[PBEsol] COZr6 (space group P312, no. 149): density of states within about 0.4 eV of the Fermi energy = 0.787 states/eV per atom, enthalpy of mixing ΔH_mix from the P6322 end members Zr3O and Zr3C = -26.91 meV/atom
[optB86b-vdW] 4Hb-Se2Ta (space group P63/mmc, no. 194) (remark: doubtful): density of states within about 0.4 eV of the Fermi energy = 0.536 states/eV per atom
[PBE+D3(BJ)] Nb3S7SeW (space group P3m1, no. 156), neutral sulfur vacancy (site 3 of 7), simulation box of 36 atoms (remark: doubtful): density of states within about 0.4 eV of the Fermi energy = 0.483 states/eV per atom
[LDA] C2MoSi (space group P-4m2, no. 115), neutral silicon vacancy, simulation box of 32 atoms: density of states within about 0.4 eV of the Fermi energy = 0.545 states/eV per atom
[RPBE] Ge3Pt6Si (space group C2/m, no. 12): density of states within about 0.4 eV of the Fermi energy = 0.366 states/eV per atom
[revPBE+D3(BJ)] CuSbSr (space group P63/mmc, no. 194), germanium at the antimony position, 1/8 substitution: density of states within about 0.4 eV of the Fermi energy = 0.145 states/eV per atom
[rSCAN] Hf5N6Zr (space group P-6m2, no. 187), tungsten at the hafnium position (site 3 of 3), 20% W-doped: density of states within about 0.4 eV of the Fermi energy = 0.309 states/eV per atom
[SCAN] GeSb2Te4 (space group C2/m, no. 12): density of states within about 0.4 eV of the Fermi energy = 0.385 states/eV per atom
[LAK] C5MoW4 (space group Cm, no. 8): density of states within about 0.4 eV of the Fermi energy = 0.149 states/eV per atom
[optB88-vdW] NbSe3TeW (space group P3m1, no. 156): density of states within about 0.4 eV of the Fermi energy = 0.456 states/eV per atom
[r²SCAN] bct Sn (space group I4/mmm), Pb substituting for Sn, 6.25% Pb (remark: doubtful): density of states within about 0.4 eV of the Fermi energy = 0.476 states/eV per atom
[PBE] InPtSc (space group P31m, no. 157), neutral indium vacancy, simulation box of 27 atoms: density of states within about 0.4 eV of the Fermi energy = 0.595 states/eV per atom
[LDA] CoSiTi (space group P31m, no. 157), gallium at the silicon position (next to 3 Co and 6 Ti), 1/9 substitution: density of states within about 0.4 eV of the Fermi energy = 0.748 states/eV per atom
[LDA] Pt2Ni2Pd (space group Cm): density of states within about 0.4 eV of the Fermi energy = 1.548 states/eV per atom, DOS spin polarization near EF = -33.52 %, maximum local spin moment = 0.720 Bohr magnetons
[PBEsol] AlB5Sb6 (space group P3m1, no. 156): density of states within about 0.4 eV of the Fermi energy = 0.109 states/eV per atom
[LDA] AsINb (space group Cm, no. 8): density of states within about 0.4 eV of the Fermi energy = 0.571 states/eV per atom
[PBE] Ti2Mo2CN (space group I-4m2), neutral Mo vacancy, 30-atom cell: density of states within about 0.4 eV of the Fermi energy = 0.634 states/eV per atom
[PBE] A15 Nb3Pb (space group Pm-3n, no. 223) (remark: doubtful): density of states within about 0.4 eV of the Fermi energy = 1.050 states/eV per atom
[PBE] A15 Mo3Os (space group Pm-3n, no. 223), neutral interstitial oxygen atom, simulation box of 32 atoms: density of states within about 0.4 eV of the Fermi energy = 0.899 states/eV per atom
[PBEsol] Ge2Ni3PtSi2 (space group Amm2, no. 38), antimony at the germanium position (6-fold site), 25% Sb-doped: density of states within about 0.4 eV of the Fermi energy = 0.387 states/eV per atom
[r²SCAN] Si2TiZr (space group Pmn21, no. 31), neutral zirconium-on-titanium antisite, simulation box of 32 atoms: density of states within about 0.4 eV of the Fermi energy = 0.318 states/eV per atom
[r2SCAN+rVV10] C2HfZr (space group R-3m, no. 166), chlorine at the carbon position, 1/32 substitution (remark: doubtful: the k-mesh, or the interpolation on it, may be too coarse): density of states within about 0.4 eV of the Fermi energy = 0.159 states/eV per atom
[PBEsol] AgAu4Sr (space group Cmmm, no. 65): density of states within about 0.4 eV of the Fermi energy = 0.339 states/eV per atom, enthalpy of mixing ΔH_mix from the P6/mmm end members SrAg5 and SrAu5 = -25.92 meV/atom
[LDA] Co3NiSi8 (space group Pm-3m, no. 221): density of states within about 0.4 eV of the Fermi energy = 0.249 states/eV per atom